Calculated properties

Pb₇ZrSn₈Te₁₆ in C2/m by r²SCAN+rVV10 -> shear modulus 13 GPa, Young's modulus 37 GPa